Computed values

compound, symmetry, system, theory, remark, result
amorphous indium gallium zinc oxide with an atomic ratio of In:Ga:Zn = 5:1:3, -, "O atom (bonded to 1 In, 1 Ga and 2 Zn; 3.05 Å from the defect) at an O vacancy with one H 3.0 Å away (charge -1; as H on metal; the missing O was bonded to 1 Ga and 2 Zn; the metals nearest to the vacant site are Ga at 1.6 Å, Zn at 1.7 Å, Zn at 2.0 Å, Zn at 3.0 Å and Zn at 3.2 Å)", HSE06 on r2SCAN geometries, "such values missed their lab check; a learned potential made the glass; it may ionize in a larger cell; metals trap two of the electrons, and in HSE06 such forms are almost never as stable as charge +1", ¹⁷O quadrupolar coupling constant C_Q 2.38 MHz
amorphous ternary oxide containing indium and gallium in a mole ratio of 3 to 1, -, "In atom (with a share of the trapped electrons; neighbours O at 2.16, 2.18, 2.25, 2.44 and 2.52 Å; nearest metal In at 3.24 Å; 2.05 Å from the defect) at an O vacancy (charge 0; the missing O was bonded to 4 In; nearest metals In at 1.8 Å, In at 2.0 Å, In at 2.4 Å, In at 2.6 Å and In at 3.3 Å)", LAK ΔSCF on r2SCAN geometries, not checked against measurements; a learned potential made the glass; it may ionize in a larger cell, In 3d core-level shift (CLS) from the mean In binding energy in the pristine film -0.04 eV
Mo, Im-3m, "cleavage through a sheet of Mn on Mo sites in the (100) plane, 2.52 Mn per nm² or 1 per 4 primitive cells of the plane, neutral cell, cut between atomic planes 1.58 Å apart, with Mn on the relaxed surface after cleaving", DFT (r2SCAN), r2SCAN probably overstates the clean faces' magnetism, Bader charge on Mn 0.24 e; minimum Mn-Mo distance 2.767 Å; Mn height above the topmost host atom 0.26 Å; magnetic moment on the Mn atom 3.98 μ_B
argutite (GeO2), -, "technetium on the germanium site, charge +2, spin 1/2, about D2h symmetry", DD-PBE0 on HSE06 geometries, -, total germanium spin population 0.05 electrons; total oxygen spin population 0.10 electrons; total technetium spin population 0.85 electrons
"O-vacancy defect with NH added, near the a-Al2O3/a-InGaZnO4 heterointerface", -, at a depth of 6.4 Å in amorphous InGaZnO4 from interface 1, DFT (r2SCAN), one site in one model; the glass itself may hold the carrier; the passivant doesn't stay bonded at the defect; the defect moves or rebonds away from this site; includes a wider rearrangement of the stack; an unsure charge correction; its depth differs with its charge; the same calculation in HSE06 missed its lab check, (+6/+4) charge transition level above the a-InGaZnO4 VBM 0.19 eV
amorphous In-Ga-Zn oxide (In:Ga:Zn = 3:1:1), -, "In atom (bonded to 6 O at 2.07 to 2.35 Å) (the higher in coupling of 2 such), defect-free, quenched sample 7", DFT (r2SCAN), "such values missed their lab check, which had only other elements; a learned potential made the glass; the sign means little, as η is near 1", ¹¹⁵In nuclear quadrupole coupling constant (C_Q) 203 MHz; electric-field-gradient (EFG) asymmetry η 0.96
"Hf0.5Zr0.5O2:Sr (Pca2₁, 6.25% cation-site substitution, 3.12% of O sites vacant for charge balance)", -, "epitaxially strained to the (001) plane of the polar phase at -2% biaxial strain, in its own lowest-energy orientation, single Hf15Zr15Sr2O62 SQS", HSE06 on r2SCAN+rVV10 geometries, not checked against measurements, calculated bandgap (counting any defect levels) 5.18 eV
rutile SnO2, -, "cobalt on the tin site, most favourable atomic arrangement for each defect charge", DFT (r2SCAN), the supercell may bias an open shell's anisotropy; not checked against measurements, "lowest principal value of the force dipole tensor at defect charge q = -1, Fermi level at the top of the valence band (positive when it dilates the crystal) -5.7 eV; middle eigenvalue of the elastic dipole tensor, charge state -1, EF at the valence band maximum (positive for lattice expansion) -4.9 eV; largest principal elastic dipole component, q = -1, Fermi level referenced to and set at the VBM (positive sign for lattice dilation) -3.7 eV"